Computed values

## LaSbS3 (space group P2_1/c, no. 14)
r²SCANh results
magnetic moment per atom: 0.00 μB/atom

## AgBa2F8 (space group Immm, no. 71)
r2SCAN results
calculated bandgap energy: 1.46 eV

## HfSnSe4 (space group P2/c)
r²SCAN+rVV10 results
calculated density: 6.47 g/cc
formation energy with respect to competing phases: 54 meV/atom
crystal binding energy relative to isolated atoms: 4.43 eV/atom

## CaMo3Tc3Ge6 (space group P6mm)
r2SCAN results
calculated density: 8.20 g/cc
crystal binding energy relative to isolated atoms: 4.83 eV/atom
total DOS at the Fermi energy: 0.569 per eV per atom